Simulation summary

amorphous SiO2 with 4.1 OH per nm², band of the Si-O stretch of OH bonded to Hf and Si (one mode per cell) at the reacting site before the step O-H* + O-HfI3* → (O)2HfI2* + HI (earlier: HfI4 binds at O-H and loses I as HI), 1.5 nm² cell by DFT (PBEsol) (remark: one small patch, and a learned potential made the glass) => mean length of the stretching bonds 1.670 Å